First-principles data

Q: What does r2SCAN+rVV10 give for Ti-alloyed polar Pca2₁ HfO₂ with Ti on 18.8% of cation sites (stress-free, one quasi-random Hf26Ti6O64 cell, uniform polarization reversal through the tetragonal structure) (remark: this method missed its lab check; the tetragonal structure is distorted; real films switch at far lower fields)?
A: The forward intrinsic coercive field (maximum-slope estimate from the switching path) is 17.0 MV/cm and the intrinsic coercive field from the maximum slope of the switching path, backward is 11.7 MV/cm.